- V_O+2H near the interface of a-SiO2 on a-InGaZnO4 (model 2), 5.7 Å into the amorphous SiO2 from interface 1: r2SCAN (remark: one site in one model; the passivant doesn't stay bonded at the defect; includes a wider rearrangement of the stack; its depth differs with its charge; not checked against measurements) passivation energy gain relative to 2 free H atoms (positive = bound), for the Fermi level at E_V in a-InGaZnO4 6.94 eV, passivation energy gain relative to 2 free H atoms (positive = bound), for a midgap Fermi level in a-InGaZnO4 5.43 eV